ScTi2N2 in Immm by r²SCAN → shear modulus 133 GPa, Young's modulus 321 GPa
Mn2AlSi3B24 in Pmn21 by r²SCAN → bulk modulus 165 GPa
KCrVOS2 in Imma, No. 74 by a test of r2SCAN's magnetic order (no splitting calculated) (remark: not an altermagnet, but too close in energy to one to be ranked) → mean altermagnetic splitting in HSE06 0.000 eV
Ba2CuSe3 in Pnma, No. 62 by r²SCAN (remark: the magnetic order is undecided) → largest atomic moment 0.19 μB, magnetisation 0.00 T, size of the spin polarisation at Fermi level 0.00 %, lead of parallel spins over the best other order -5 meV per magnetic atom
Sc2Fe2Ge2C in C2/m, No. 12 by r²SCAN → net moment 0.00 μB/atom
WSb2F in P-3, No. 147 by r2SCAN+rVV10 → energy of formation -0.77 eV/atom
Na3Ni(AsO4)(CO3) in P2_1/m, No. 11 by HSE → net moment 0.00 μB/atom
Tc2OBr2Cl4 in C2/m, No. 12, (30-1) slab by r2SCAN+rVV10 → surface energy 0.16 J/m2
HfPtSi in Pnma, No. 62 by r²SCAN → net moment 0.00 μB/atom
dichromium phosphide in Pnma, No. 62, (112) slab by r²SCAN → work function 4.24 eV
Bi2Mo2O7 in Cc, No. 9 by r2SCAN+U → shear modulus 61 GPa, Young's modulus 154 GPa
LiBaLa5Mo2Tc3O18 in P1 by HSE → energy of formation -2.62 eV/atom